Calculated properties

HSE06 on r2SCAN geometries run on amorphous multicomponent oxide with In, Ga and Zn cations in a mole ratio of 3:2:1, O atom (bonded to 2 In and 1 Ga; 3.56 Å from the defect) at interstitial H (charge -1; as H on metal; nearest metals In at 1.7 Å, In at 2.0 Å, Ga at 2.6 Å, Ga at 2.7 Å and Ga at 3.5 Å) (remark: such values missed their lab check; a learned potential made the glass; usually not the lowest form at this charge) finished: C_Q(¹⁷O) = 5.69 MHz
r2SCAN+rVV10 run on O/Pd(111) (single adatom) (remark: this method missed its lab check on barriers; the slab's magnetism may be an artefact) finished: hopping barrier along the easiest diffusion direction = 0.543 eV
ωB97M-V without VV10//ωB97X-D3(BJ) run on gaseous GeBr2I2, name: dibromodiiodogermane finished: permanent electric dipole moment = 0.68 D
r2SCAN+rVV10//rev-vdW-DF2 run on reaction MoH2Cp2* → MoH2(cyclo[CCHCHCHCH])(Cp)* + H* on Mo(110) precovered with 1.7 (Cp) per nm², 1.75 nm² cell (remark: the same calculation in rev-vdW-DF2 missed its lab check on clean surfaces' barriers) finished: transition-state energy relative to the adsorbed reactant = 1.00 eV, apparent activation energy relative to the gas-phase reactant = -3.61 eV
ωB97M-V//ωB97X-D3(BJ) run on gaseous MoCl4 (remark: the singlet is spin-contaminated, so the true gap may be twice this) finished: ES − ET = 33.9 kJ mol⁻¹
r2SCAN meta-GGA run on amorphous multicomponent oxide with In, Ga and Zn cations in a mole ratio of 3:1:1, O atom (bonded to 3 In and 1 Ga; to 2 In and 1 Ga without the defect; 2.35 Å from the defect) at interstitial H (charge -1; as H on metal; nearest metals Ga at 1.6 Å, Ga at 2.1 Å, Ga at 3.1 Å, In at 3.2 Å and In at 3.2 Å) (remark: not checked against measurements; a learned potential made the glass; usually not the lowest form at this charge; without the cell's charged background, about 0.2 eV higher per unit of positive charge; with the core hole its sign may differ) finished: O 1s XPS binding energy shift (initial-state approximation) referenced to the mean of all O sites in the defect-free film = -0.38 eV, O 1s binding energy shift without final-state effects, relative to the same atom in the absence of the defect = -0.09 eV
rev-vdW-DF2 run on β-Si3N4(0001) with 6.0 NH2 and 6.0 NH per nm², band of the twist of NH2 bonded to two Si (mixed with the Mo-N stretch of N bonded to Mo and Si; Si-N stretch of N bonded to Mo and Si; the lower in wavenumber of 2 such; one mode per cell) at the reacting site after the step N-MoF5* + NH3 → N-MoF4(NH2)* + HF (earlier: MoF6 binds at N-H and loses F as HF; one surface proton had also moved), 1.5 nm² cell (remark: such values missed their lab check in r2SCAN+rVV10; the product may have lower forms) finished: ν̃_harm = 1058 1/cm
r2SCAN meta-GGA run on Nd-doped wurtzite GaN with Nd on 25% of cation sites, stress-free, one quasi-random Ga36Nd12N48 cell (remark: not checked against measurements) finished: static k value perpendicular to the c-axis at fixed strain = 12.69, low-frequency dielectric constant for E ∥ c, clamped cell = 14.95
r2SCAN-D4//PBE0-D3(BJ) run on the gas-phase reaction GeCl3(OAc) → GeCl3 + OAc (remark: not checked against measurements) finished: bond-breaking enthalpy at 298 K = 323.0 kJ mol⁻¹
r2SCAN+rVV10 run on H2S adsorbate on the Ti-terminated face of bare TiN(111), coverage 1.08 per nm², intact (remark: the slab's magnetism is unchecked; the slab's magnetism is probably much exaggerated; at best metastable, as a reacted form is lower in r2SCAN+rVV10) finished: min. d(S–Ti), adsorbate S to surface Ti = 2.45 Å, largest Δd(S-H) on adsorption = 0.032 Å
GGA-PBEsol run on wurtzite-structure ZnO containing 4.17 at.% lithium and 4.17 at.% indium relative to total cations, stress-free, one quasi-random Zn44Li2In2O48 cell, single domain (remark: the same calculation in r2SCAN+rVV10 missed its lab check) finished: piezo coefficient d33 = 13.4 pm/V, piezo coefficient d31 = -6.6 pm/V, piezo coefficient d15 = -14.4 pm/V, film piezoelectric modulus d33,f under substrate clamping, along c = 6.61 pm/V
r2SCAN meta-GGA run on aluminum, interstitial B diffusion, path: the lowest for long-range travel finished: migration energy = 1.01 eV
r2SCAN meta-GGA run on silicon [Fd-3m], ordered alloy with zinc at a site fraction x = 1/16 on the silicon sublattice, neutral Si15Zn cell of symmetry F-43m, in shear on (111) along [11-2], other stresses relaxed (remark: not checked against measurements; earlier instabilities weren't tested) finished: ideal shear strength τ_max (first peak of true stress vs. strain) = 8.03 GPa, critical engineering shear strain at the stress peak = 35 %, change in ideal shear strength relative to the pure host = -15.1 %
r2SCAN-D4//ωB97X-D3(BJ) run on product complex of the gas-phase abstraction WH2Cp2 + OH → WHCp2 + H2O, doublet (remark: not checked against measurements; strong spin-orbit coupling is left out) finished: enthalpy relative to the separated reactants at 298 K = -202.1 kJ mol⁻¹
RPBE//PBE0-D3(BJ) run on gas-phase reaction Hacac → CH3CCC(CH3)O + H2O, Hacac: acetylacetone (enol) (remark: the same calculation in ωB97M-V missed its lab check on main-group barriers) finished: ΔH‡ at 298 K for one step = 343.4 kJ mol⁻¹
HSE06+rVV10 on r2SCAN+rVV10 geometries run on Co adatom on freestanding perfect graphene, biaxially stretched by 4% (remark: the same calculation in r2SCAN+rVV10 missed its lab check) finished: adsorption energy at the most stable site, relative to the isolated atom (positive = bound) = 0.46 eV, ETS − E_free atom for penetration through the sheet = 4.34 eV
HSE06 on r2SCAN+rVV10 geometries run on Yb-substituted AlN in the zinc blende structure, with an Yb cation site fraction of 33.3%, stress-free, one quasi-random Al32Yb16N48 cell (remark: this method missed its lab check; 4f levels left out) finished: calculated bandgap (counting any defect levels) = 3.9 eV
rev-vdW-DF2 run on surface reaction Mo(NH2)F4(ads) → Mo(NH)F4(ads) + H(ads) on the Mo/N-terminated (001) plane of β-Mo2N (remark: this method missed its lab check) finished: transition-state energy relative to the adsorbed reactant = 1.23 eV
r2SCAN on rescaled PBEsol geometries run on cobalt aluminide [Pm-3m] (remark: not checked against measurements) finished: area-normalized bulk ballistic conductance G_bal/A along [111] at 300 K = 0.379 ×10¹⁵ S/m²
optB88-vdW//rev-vdW-DF2 run on CH3C(C)CC(CH)CH2(ads) → CH2C(C)CC(CH)CH2(ads) + H(ads) on the Ru(10-15) surface (remark: not checked against measurements) finished: ΔE_rxn (species adsorbed separately) = -0.41 eV
LAK on r2SCAN geometries run on amorphous In-Ga oxide (In:Ga = 2:1), In atom (bonded to 5 O; to 6 O without the defect; 3.65 Å from the defect) at an O vacancy holding one H (charge +1; as H on metal; the missing O was bonded to 2 In and 1 Ga; nearest metals In at 2.0 Å, In at 2.1 Å, Ga at 2.8 Å, In at 3.1 Å and Ga at 3.2 Å) (remark: such values missed their lab check, which had only other elements; a learned potential made the glass; includes a lasting rearrangement of the glass) finished: ¹¹⁵In NMR quadrupolar coupling parameter C_Q = 254 MHz
ωB97M-V//r2SCAN+rVV10 run on H2O on clean amorphous InGaZnO4, coverage 0.86 per nm², reacted: split into OH (on Ga and In) and H (on O), 1 O-H bond opened (remark: not checked against measurements; one small patch, and a learned potential made the glass; other products may be lower) finished: reaction energy for chemisorption from the gas, with reaction at the surface (negative = exothermic) = -1.48 eV
DD-RSH-CAM run on C-type dysprosium oxide, Mo_i defect (remark: a lower state may be missing; less sure for a partly filled d or f shell; the host's gap may be too wide; this method missed its lab check) finished: charge-state transition level (+4/+5) referenced to the VBM = 1.66 eV, charge-state transition level (+4/+5) under the CBM = 5.08 eV, charge-state transition level (+3/+4) referenced to the VBM = 2.09 eV, charge-state transition level (+3/+4) under the CBM = 4.65 eV, charge-state transition level (+2/+3) referenced to the VBM = 3.91 eV, charge-state transition level (+2/+3) under the CBM = 2.83 eV
r2SCAN meta-GGA run on wurtzite AlN [P63mc], Al on N's site, charge +2, atom: Al with 4 N at 1.84 to 2.06 Å and 1 Al at 2.61 Å, 4.0 Å from the defect (remark: leaves out electrons in basins with no nucleus) finished: net Bader charge on Al in the ground state = 2.39 e, change in Al Bader charge relative to the perfect crystal = -0.01 e
RPBE//r2SCAN+rVV10 run on Br-adsorbed Cu(110) (θ = 2.8 Br/nm², initially adsorbate-free surface), removal of one surface atom as CuBr(g), 0.72 nm² cell (remark: not checked against measurements; an upper bound) finished: energy cost of removal at the easiest site found, with any ligands abstracted from the surface = 2.76 eV
r2SCAN+rVV10 run on shorted capacitor of monoclinic (P21/c) HfO2 (001) between Si-ended CoSi2(001) electrodes, 8 cation planes thick, clamped to the polar phase's lattice, twofold axis a along the polar phase's long axis, fluorite-type CoSi2 strained to fit the film, abrupt single-domain model (remark: the same calculation in HSE06 missed its lab check; the electrode is strained by up to 5.6%) finished: n-type Schottky barrier height ΦBn (mean of the two interfaces) = 0.85 eV, valence band offset to the electrode Fermi level, averaged over both interfaces = 3.75 eV
r2SCAN ΔSCF on r2SCAN+rVV10 geometries run on pristine W(110), surface W atom (bonded to 10 W, and to F of the adsorbate; level with the adsorbate-free surface's top heavy atom; one of 8 alike) beside reacted MoF6 (split into F4Mo (on W) and 2 × F (on W)), coverage 0.88 per nm² (remark: its lab check passed, but had no case like this; other products may be lower) finished: W 4f7/2 binding energy (referenced to the Fermi level, calibrated to one measured line) = 31.41 eV, XPS chemical shift of W 4f7/2 from the substrate component = 0.02 eV, initial-state part of BE(W 4f7/2) − BE(substrate W 4f7/2) = 0.13 eV, ΔBE_final(W 4f7/2) vs. substrate peak = -0.11 eV
rev-vdW-DF2 run on amorphous Al2O3 surface model (OH coverage = 7.2 nm⁻²), band of the bend of OH bonded to two Al (the 2nd highest in wavenumber of 6 such; one mode per cell), 1.1 nm² cell (remark: such values missed their lab check in r2SCAN+rVV10; one small patch, and a learned potential made the glass) finished: ν̃_harm = 1069 1/cm
r2SCAN+rVV10//rev-vdW-DF2 run on reaction Ir(cod)(Cp)* + O* → Ir(cod)* + cyclo[CH(O)CHCHCHCH]* on Ir(211), cod: 1,5-cyclooctadiene (remark: the same calculation in rev-vdW-DF2 missed its lab check; the path may rise further; a much lower path may exist; only an estimate, as no saddle converged) finished: activation energy relative to the separately adsorbed reactants = 1.69 eV
B2GP-PLYP-D3(BJ)//ωB97X-D3(BJ) run on gaseous SiHCl2I, name: dichloroiodosilane (remark: not checked against measurements) finished: electron affinity (adiabatic) = 0.90 eV, vertical photodetachment energy of the anion = 2.57 eV
RPBE run on cobalt monosilicide [P213], Sn_Si defect (remark: not checked against measurements) finished: E_f − E_f,min for Sn sites, Co-rich limit bounded by zero native defect formation energy = 0.00 eV, E_f − E_f,min for Sn sites, Si-rich limit bounded by zero native defect formation energy = 0.00 eV, ΔEf relative to the most stable Sn site (midpoint chemical potentials) = 0.00 eV
HSE06 hybrid DFT run on W-site Fe in free-standing 2H-WSe2 single layer (remark: such values missed their lab check) finished: charge-state transition level (-1/0) referenced to the VBM = 1.25 eV, charge-state transition level (-1/0) under the CBM = 0.83 eV, (0/-1) charge transition level relative to the vacuum level = -4.23 eV, charge-state transition level (-2/-1) referenced to the VBM = 2.14 eV, charge-state transition level (-2/-1) under the CBM = -0.06 eV, (-1/-2) charge transition level relative to the vacuum level = -3.34 eV